Simulation summary

Formula & Case & Theory & Remark & Transition-state H–I distance (reacting atoms) [Å] & Transition-state Hf–O distance (reacting atoms) [Å] & Transition-state O–H distance (reacting atoms) [Å] & Transition-state Hf–I distance (reacting atoms) [Å] \\
\hline
amorphous HfO$_{2}$ surface bearing 6.7 OH groups per nm² & reaction O-H* + HfI4 → O-HfI3* + HI at a full inhibitor layer of trimethoxy(propyl)silane (bound by Si(nPr)(OMe)3 + H* → SiC5H13O2* + CH4O; 2.5 per nm²), A = 1.19 nm² per cell & r2SCAN+rVV10 & an unconfirmed saddle; one patch of a glass that a learned potential made & 1.79 & 1.96 & 1.53 & 3.85 \\